First-principles data

| formula | case | theory | remark | q for all E_F within the Si band gap [e] |
|---|---|---|---|---|
| an O vacancy near the interface of HfO2/SiO2 on Si(110) | 1.0 Å into the amorphous SiO2 from interface 2, the first interface of SiO2 with HfO2, at a site bonded to 2 Hf + 1 Si | HSE06 hybrid DFT | one site in one model; shallow levels aren't counted | 0.00 |
| Si2=N• dangling bond near the Si2N2O/Si(001) interface | 4.6 Å into the amorphous Si2N2O from interface 1 | HSE06 hybrid DFT | one site in one model; shallow levels aren't counted | -1 |
| normally bonded Si-Si pair close to the interface in SiO2-on-Si(001) model 2 | 1.9 Å into the Si from interface 1 | r2SCAN meta-GGA | one site in one model; shallow levels aren't counted | 0.00 |
| oxygen vacancy near the HfO2/Si(001) interface | 0.3 Å into the amorphous HfO2 from interface 1, the upper (001) face of Si against HfO2 | HISS | one site in one model; shallow levels aren't counted; the defect moves or rebonds away from this site; a nearby site is lower | 0.00 |